Computed values

amorphous In-Ga-Zn oxide (In:Ga:Zn = 4:2:3), Ga atom (neighbours O at 1.90, 1.91, 1.92, 1.95 and 2.12 Å; nearest metal In at 3.16 Å; 4.94 Å from the defect) at an O vacancy (charge +1; the missing O was bonded to 1 In, 1 Ga and 1 Zn; nearest metals Ga at 1.7 Å, Zn at 1.9 Å, In at 2.1 Å, In at 3.2 Å and Ga at 3.3 Å) / r2SCAN (remark: not checked against measurements; a learned potential made the glass; this method's Ga and In couplings were 30 to 70% too small in two measured radicals; the isotropic part lacks core polarization; this form is never the stable one in HSE06) / isotropic ⁶⁹Ga hyperfine coupling: 45.8 MHz / principal ⁶⁹Ga hyperfine value (smallest in size): 44.2 MHz / principal ⁶⁹Ga hyperfine value (middle in size): 44.6 MHz / principal ⁶⁹Ga hyperfine value (largest in size): 48.8 MHz
amorphous Ga-Zn oxide (Ga:Zn = 1:1), Ga atom (neighbours O at 1.82, 1.82 and 1.87 Å; nearest metal Zn at 2.71 Å; 1.87 Å from the defect) at an O vacancy (charge +1; the missing O was bonded to 2 Ga and 1 Zn; nearest metals Ga at 1.9 Å, Zn at 2.2 Å, Ga at 2.9 Å, Ga at 3.0 Å and Ga at 3.6 Å) / r2SCAN (remark: not checked against measurements; a learned potential made the glass; this method's Ga and In couplings were 30 to 70% too small in two measured radicals; the isotropic part lacks core polarization; this form is never the stable one in HSE06) / isotropic ⁶⁹Ga hyperfine coupling: 739 MHz / principal ⁶⁹Ga hyperfine value (smallest in size): 684 MHz / principal ⁶⁹Ga hyperfine value (middle in size): 687 MHz / principal ⁶⁹Ga hyperfine value (largest in size): 845 MHz
a-In–Ga–Zn–O with cation ratio In:Ga:Zn = 1:2:1, Ga atom (neighbours O at 1.88, 1.91, 1.93, 1.99 and 1.99 Å; nearest metal In at 2.71 Å; 4.28 Å from the defect) at an O vacancy (charge +1; the missing O was bonded to 3 Ga; nearest metals Ga at 1.7 Å, Ga at 1.9 Å, Ga at 2.6 Å, Ga at 3.4 Å and Zn at 3.4 Å) / LAK on r²SCAN geometries (remark: not checked against measurements; a learned potential made the glass; the isotropic part lacks core polarization; this form is never the stable one in HSE06) / isotropic ⁶⁹Ga hyperfine coupling: 21.8 MHz / principal ⁶⁹Ga hyperfine value (smallest in size): 19.8 MHz / principal ⁶⁹Ga hyperfine value (middle in size): 20.3 MHz / principal ⁶⁹Ga hyperfine value (largest in size): 25.4 MHz
InGaZnO4 quenched into the amorphous state at 3 K ps⁻¹, Ga atom (neighbours O at 1.81, 1.82, 1.83 and 1.87 Å; nearest metal In at 2.97 Å; 3.51 Å from the defect) at interstitial H (charge 0; as H on metal; nearest metals Zn at 1.7 Å, Ga at 2.1 Å, Zn at 2.8 Å, Ga at 3.2 Å and In at 3.4 Å) / LAK on r²SCAN geometries (remark: a learned potential made the glass; the isotropic part lacks core polarization; this form is never the stable one in HSE06) / isotropic ⁶⁹Ga hyperfine coupling: -20.3 MHz / principal ⁶⁹Ga hyperfine value (smallest in size): -15.7 MHz / principal ⁶⁹Ga hyperfine value (middle in size): -22.5 MHz / principal ⁶⁹Ga hyperfine value (largest in size): -22.8 MHz